compound, symmetry, case, theory, remark, result
orthorhombic ordered GaP0.5As0.5, "Pmc21, no. 26", "neutral As vacancy (VAs) (site 1 of 2), 32-atom host supercell", r2SCAN, -, average outward displacement of the defect's nearest neighbors -0.174 Å; displacement d_max of the most displaced host atom 0.730 Å
CsCl-type InLa, "Pm-3m, no. 221", -, HSE06, -, DOS near EF (about ±0.4 eV) 0.427 states/eV per atom
tetragonal Mo2W5Nb, "I4/mmm, no. 139", "neutral Nb antisite on the Mo site (NbMo), 32-atom host supercell", HSE06, -, DOS near EF (about ±0.4 eV) 0.340 states/eV per atom
La2CoPdGe2N2, P-4m2, -, r2SCAN, -, average volume per atom 17 Å^3/atom
MgSn2HgSe4, P2/m, "neutral Sn vacancy (site 1 of 2), 32-atom cell", r2SCAN, -, average outward displacement of the defect's nearest neighbors 0.082 Å; displacement d_max of the most displaced host atom 0.258 Å
hexagonal Bi2Ge3O9, "P63/m, no. 176", "P incorporated on the O sublattice (PO) (next to 1 Ge), 1/18 substitution", r2SCAN+rVV10, -, total magnetization of the cell 1 Bohr magnetons; largest atomic spin magnetic moment 0.418 Bohr magnetons
monoclinic Ru2Si (100), "C2/m, no. 12", 19.4 Å thick film, PBEsol, -, average nearest-neighbor distance 2.398 Å; film thickness (nucleus to nucleus) 18.57 Å; min. internuclear distance 2.344 Å
RbMg4Bi3, P4/mmm, "neutral Mg interstitial, 32-atom cell, from the pure elements", optB86b-vdW, doubtful: it includes the strain energy of another functional's geometry, ΔEf 0.9 eV
hexagonal AuBaP, "P63/mmc, no. 194", "Sn incorporated on the P sublattice (SnP), 5.56% Sn substitution", rev-vdW-DF2, -, DOS near EF (about ±0.4 eV) 0.190 states/eV per atom
orthorhombic ZnMg2O3, "Cmc21, no. 36", -, r2SCAN, -, average volume per atom 12 Å^3/atom
orthorhombic ordered Ge0.0625Si0.9375, "Pmm2, no. 25", "neutral Si vacancy (VSi) (site 3 of 11), 32-atom host supercell", PBEsol, -, calculated HOMO-LUMO energy gap ΔEHL 0.000 eV
orthorhombic MoI3, "Pmmn, no. 59", "Se incorporated on the I sublattice (SeI) (site 2 of 4), 1/24 substitution", rVV10, doubtful: this method may have relaxed the cell to another structure than the given one, energy of substitution 0.9 eV
V3Mn2Al2, R-3m, "neutral V vacancy (4-fold site), 28-atom cell, from the pure elements", r2SCAN+rVV10, "doubtful: the cells may be in different spin or electronic states, so their differences needn't come from the stated change", ΔEf 1.4 eV
tetragonal AlY2MgN, "P4/mmm, no. 123", -, HSE06, -, DOS near EF (about ±0.4 eV) 0.127 states/eV per atom
monoclinic Ni6PtFe2, "C2/m, no. 12", -, PBEsol, -, cell length a 7.953 Å; b 3.542 Å; unit cell dimension c 7.532 Å; calculated density 10.89 g cm⁻³; average nearest-neighbor distance 2.446 Å; angle between the a and c axes of the conventional cell 108.6 deg
tetragonal Ga3PtRu2, "P4/mmm, no. 123", -, r2SCAN, -, DOS near EF (about ±0.2 eV) 0.377 states/eV per atom